Calculated properties

PBEsol on r²SCAN+rVV10 geometries gives a Pca2_1 ZrO<sub>2</sub> (001) slab in vacuum (6 cation layers) (P along [001], 1×2 supercell, 2 each of OH⁻ on the (+) polar surface and H⁺ on the (−) polar surface, Zr-site doping with 1 Zn plus 1 O vacancy per 53 Å² supercell, Zn in cation layer 1 counted from the (+) surface) (remark: the same calculation in r2SCAN+rVV10 missed its lab check; the doped film is only metastable; the doped film is only metastable with the dopants in the middle; includes a rearrangement of a face with the dopants in the middle) an E<sub>seg</sub> (vs. film center, < 0 favorable) of -0.265 eV per Zn.